Simulation summary

r2SCAN+rVV10 run on InNa3Cl6 (space group P-31c) finished: magnetic moment per atom = 0.00 μ_B/atom